Simulation summary

## bare InP(110), surface In atom (bonded to 3 P, and to N of the adsorbate; 0.1 Å below the adsorbate-free surface's top heavy atom) beside the adsorbed product of the step Ti(NMe2)4 → Ti(NMe2)3* + NMe2*, coverage 0.68 per nm²
r2SCAN+rVV10 results
remark: the product may have lower forms
shortest bond length In-P: 2.54 Å
longest bond length In-P: 2.67 Å
bond length In-N (to the adsorbate): 2.09 Å